DFT results

With r2SCAN+rVV10, we obtain for a Cl atom (in Cl5Si2; bonded to Si; Cl-Si 2.17 Å) of reacted Si2Cl6 (split into Cl5Si2 (on Hf and O) and Cl (on Hf)) on OH-terminated m-HfO2(-111) (terminal OH: 2.3 nm⁻², bridging OH: 2.3 nm⁻²) (areal coverage of 0.76 per square nanometer) (remark: other products may be lower) a vertical distance above the highest heavy atom of the adsorbate-free surface of 3.1 Å. Calculations on an I atom (bonded to Hf; I-Hf 2.82 Å; one of 2 alike) of intact adsorbed HfI4 on OH-terminated amorphous SiO2 (4.1 OH nm⁻²) (areal coverage of 0.69 per square nanometer) with r2SCAN+rVV10 (remark: one small patch, and a learned potential made the glass; the surface is metastable, as it has a lower form) yield a vertical distance above the highest heavy atom of the adsorbate-free surface of -0.9 Å. Calculations on an F atom (in C4F5; bonded to C; F-C 1.33 Å) of reacted octafluorocyclobutane (split into F (on Ti), C4F5 (on Ti) and 2 × F (on Si and Ti)) on clean C54 TiSi2(001) surface (areal coverage of 0.64 per square nanometer) with r2SCAN+rVV10 (remark: the thin slab distorts; the surface is metastable, as it has a lower form; other products may be lower) yield a vertical distance above the highest heavy atom of the adsorbate-free surface of 3.0 Å. With r2SCAN+rVV10, we obtain for a Br atom (bonded to Si; Br-Si 2.40 Å; one of 2 alike) of intact adsorbed SiBr4 on amorphous Al2O3 with 7.2 OH per nm² (coverage 0.90 per nm²) (remark: one small patch, and a learned potential made the glass; the surface is metastable, as it has a lower form; at best metastable, as a reacted form is lower) a vertical distance above the highest heavy atom of the adsorbate-free surface of 1.4 Å. Calculations on a Ru atom (bonded to 6 C, and to 2 Al and 2 Ru of the surface) of intact adsorbed (2,4-dimethylpentadienyl)(ethylcyclopentadienyl)ruthenium on bare (110) face of RuAl (areal coverage of 1.00 per square nanometer) with r2SCAN+rVV10 (remark: partly dissociated, with a bond stretched by over 18%) yield a vertical distance above the highest heavy atom of the adsorbate-free surface of 2.1 Å. With r2SCAN+rVV10, we obtain for an F atom (in C4HF5, which has no bond to the surface; bonded to C; F-C 1.32 Å; one of 4 alike) of reacted hexafluorobutadiene (split into C4HF5 (with H from the slab, with no bond to the surface) and HF (with H from the slab, with no bond to the surface)) on TiN(111), with a full layer of O in the places of the next N, and H on one O in three (coverage 1.08 per nm²) (remark: an idealized termination; other products may be lower) a vertical distance above the highest heavy atom of the adsorbate-free surface of 2.4 Å. With r2SCAN+rVV10, we obtain for a Co atom (in C4CoO4; bonded to 4 C, and to Si of the surface; Co-C 1.76 to 1.83 Å, Co-surface Si 2.46 Å) of reacted Co2(CO)8 (split into 2 × C4CoO4 (on Co and Si)) on CoSi2(111) (bare, Si-Co-Si termination) (areal coverage of 0.91 per square nanometer) (remark: other products may be lower) a vertical distance above the highest heavy atom of the adsorbate-free surface of 2.2 Å. With r2SCAN+rVV10, we obtain for an N atom (in C9H24HfN3; bonded to 2 C and Hf, and to Si of the surface; N-C 1.45 to 1.49 Å, N-Hf 2.28 Å, N-surface Si 1.81 Å) of the adsorbed product of the step Hf(NEtMe)4 → Hf(NEtMe)3* + NEtMe* on bare β-Si3N4 (0001) surface (areal coverage of 0.67 per square nanometer) (remark: the surface is metastable, as it has a lower form; the product may have lower forms) a vertical distance above the highest heavy atom of the adsorbate-free surface of 1.3 Å. Calculations on an N atom (bonded to 2 C and Hf; N-C 1.45 Å, N-Hf 2.09 Å) of intact adsorbed HfCp(NMe2)3 on Ir(111) with a quarter monolayer of O adsorbed at fcc hollows in a (2×2) pattern (areal coverage of 0.98 per square nanometer) with r2SCAN+rVV10 yield a vertical distance above the highest heavy atom of the adsorbate-free surface of 4.2 Å. With r2SCAN+rVV10, we obtain for an F atom (bonded to Ge, and to Cu of the surface; F-Ge 1.97 Å, F-surface Cu 2.01 Å; one of 2 alike) of intact adsorbed GeF4 on adsorbate-free Cu(111) (areal coverage of 1.14 per square nanometer) (remark: at best metastable, as a reacted form is lower) a vertical distance above the highest heavy atom of the adsorbate-free surface of 2.0 Å. Calculations on an F atom (in C4F4; bonded to C; F-C 1.37 Å; one of 2 alike) of reacted hexafluorobutadiene (split into 2 × F (on Al) and C4F4 (on Al and Ni)) on bare (110) face of NiAl (areal coverage of 1.08 per square nanometer) with r2SCAN+rVV10 (remark: other products may be lower) yield a vertical distance above the highest heavy atom of the adsorbate-free surface of 2.3 Å. With r2SCAN+rVV10, we obtain for an F atom (bonded to Ta; F-Ta 1.87 Å; one of 4 alike) of intact adsorbed TaF5 on hydrogen-passivated Si(100)-2×1 surface with a single H on every dimer atom (areal coverage of 0.85 per square nanometer) a vertical distance above the highest heavy atom of the adsorbate-free surface of 3.4 Å. Calculations on a Si atom (bonded to 2 H and 2 N, and to 2 Ni of the surface) of intact adsorbed SiH2(NMe2)2 on bare NiSi(010), in the setting Pnma, whose b is the shortest axis (coverage 0.89 per nm²) with r2SCAN+rVV10 (remark: the thin slab distorts; the surface is metastable, as it has a lower form) yield a vertical distance above the highest heavy atom of the adsorbate-free surface of 2.0 Å. Calculations on a Mo atom (bonded to 2 O and 2 Cl, and to O and Mo of the surface) of intact adsorbed MoO2Cl2 on Mo(110)-(2×1) with 0.5 ML of O in threefold hollow sites (areal coverage of 0.89 per square nanometer) with r2SCAN+rVV10 (remark: partly dissociated, with a bond stretched by over 18%) yield a vertical distance above the highest heavy atom of the adsorbate-free surface of 1.3 Å.